crystal & space group & system & method & result \\
\hline
zircon-type PrVO$_{4}$ & - & - & r2SCAN+U & shear modulus 40 GPa; Young's modulus 109 GPa \\
orthorhombic Cs$_{2}$CuSbSe$_{4}$ & Fddd & - & DFT (r2SCAN) & energy of formation -0.73 eV/atom \\
FeNi6Cu & Fm-3m & - & DFT (r2SCAN) & net moment 0.85 μB/atom \\
cubic Ti$_{3}$Re$_{2}$FeO & Fd-3m & - & r2SCAN, with independent particles & film's extinction coefficient k at 365 nm 3.50; film's refractive index n at 365 nm 2.86 \\
trigonal GaVO$_{4}$ & P3$_{1}$21 & element: V & r2SCAN+U, harmonic & lowest optical phonon at Γ (negative if imaginary) by r2SCAN+U 31 cm⁻¹; highest phonon at Γ without the LO shift by r2SCAN+U 995 cm⁻¹; lowest phonon among the waves that double the cell (negative if imaginary) by r2SCAN+U 25 cm⁻¹; top of the phonon spectrum by r2SCAN+U 1005 cm⁻¹ \\
tetragonal ScSbTe & P4/nmm & (110)-oriented surface & r2SCAN+rVV10 & work function 4.54 eV \\
hexagonal Sc$_{2}$BeB$_{3}$ & P6/mmm & - & DFT (r2SCAN) & net moment 0.00 μB/atom \\
Cu₂S₄TiZn & I4̄ & temperature: 600, bands: hse06, doping: 21 & Boltzmann transport with scattering in proportion to the density of states (r2SCAN's bands fitted to HSE06's, with spin-orbit coupling) & Seebeck coefficient with 10²¹ electrons per cm³ at 600 K, with scattering in proportion to the density of states -8 μV/K; Seebeck coefficient with 10²¹ holes per cm³ at 600 K, with scattering in proportion to the density of states 128 μV/K \\